When substitutional hafnium on the aluminum site paired with a nitrogen interstitial (Hf_Al–Nᵢ) in aluminum nitride (AlN) (charge -2, Cs symmetry) is calculated with PBEsol at r2SCAN's lattice, the average N–Al bond length (3 bonds of the defect N, 72-site supercell, single k-point) is 1.980 Å.